Simulation summary

Within r2SCAN+D4, an As-on-Sb substitution (As$_{\mathrm{Sb}}$) in ordered In$_{0.5}$Ga$_{0.5}$P$_{0.5}$Sb$_{0.5}$ (No. 156) (1 in 9) is found to have an energy of substitution of -0.41 eV.
A Br-on-Te substitution (Br$_{\mathrm{Te}}$) (3-fold site) in Sb$_{4}$Te$_{3}$ (No. 166) (1 in 12) was studied in r2SCAN, where its energy of substitution equals 0.00 eV.
A Se-on-Cl substitution (Se$_{\mathrm{Cl}}$) (site 2 of 2) in TlCdCl$_{3}$ (No. 74) (1 in 18) was studied in HSE06, where its computed width of the largest electronic gap close to E$_{F}$ equals 1.359 eV, its computed ε(lowest unoccupied) − ε(highest occupied) equals 1.359 eV, its total spin moment per cell equals 1 μ_B and its largest atomic spin magnetic moment equals 0.620 μ_B.
Within PBEsol, a (010) film of AgOF (about 10 Å thick (on the ordered crystal's own axes)) (remark: doubtful: the cell's symmetry or starting geometry may have kept it from a lower structure) is found to have a computed min. direct gap of 0.399 eV.
Within r2SCAN, the (1 0 1) surface plane of WRh (No. 123) (11.2 Å film) is found to have a surface energy of 2.78 J/m^2.
An O-on-N substitution (O$_{\mathrm{N}}$) in Sc$_{8}$ZrN$_{6}$ (No. 148) (16.7% O) was studied in r2SCAN+SOC (remark: doubtful: the average over energy may be far from the value at the Fermi level itself, and can even change the other way), where its electronic density of states near the Fermi level (within about 0.4 eV) equals 0.431 states/eV per atom.
Ag substituting for Cu in Ba2IrCu (R3m) (1 in 7) was studied in PBEsol, where its energy of substitution equals 0.21 eV.
A (001) film of TaRh2 (about 12 Å thick, with Co for the outermost Rh) was studied in PBEsol, where its workfunction equals 4.02 eV.
The (0 1 0) surface plane of ZrCoGe (No. 62) (5.8 Å film) was studied in optPBE-vdW, where its workfunction equals 4.36 eV.
An Al-on-Si substitution (Al$_{\mathrm{Si}}$) (site 2 of 2) in CaZrMn$_{4}$Si$_{4}$ (No. 123) (1 in 16) was studied in HSE06 (remark: doubtful: the average over energy may be far from the value at the Fermi level itself, and can even change the other way), where its spin polarisation in the vicinity of the Fermi level equals -24.39 %.
A Hf-on-La substitution (Hf$_{\mathrm{La}}$) in La$_{2}$Ir$_{2}$Cu (No. 12) (1 in 12) was studied in HSE06, where its energy of substitution equals 0.30 eV.
Within N12, a Ni-on-Pt substitution (Ni$_{\mathrm{Pt}}$) in B20 PtAl (No. 198) (1 in 32) (remark: doubtful) is found to have an electronic density of states near the Fermi level (within about 0.4 eV) of 0.205 states/eV per atom.
Within HSE06, RbKMgCl$_{4}$ (No. 107) is found to have an a-axis lattice constant of 5.000 Å and a lattice parameter c of 15.99 Å.
Within TM, LaTaN$_{2}$O (No. 57) is found to have a computed energy gap of 1.46 eV. In the lab, LaTaN2O (perovskite) shows an optical gap of 2.0 eV (powder, from absorption onset wavelength, diffuse reflectance).
Mn$_{3}$Sn (No. 194) was studied in PBEsol+DMFT, where its largest lasting magnetic moment of any d shell in the paramagnetic regime equals 2.019 μ_B and its maximum equal-time d-shell moment equals 2.688 μ_B.
Within r2SCAN, HfTi3W4As8 (Cm) is found to have a volume of 17.0 Å³/atom.